Simulation summary

Task: estimate the BEEF-vdW result for La4Te7 [Cmm2].
Answer: electronic density of states near the Fermi level (within about 0.4 eV) 0.186 states/eV per atom

Q: What does rev-vdW-DF2 give for a (11$\bar{2}$0)-oriented surface of LaAlSi$_{2}$ [No. 164] (4.2 Å film) (remark: doubtful: it includes the strain energy of another functional's geometry)?
A: The specific surface energy is 1.1 J/m^2.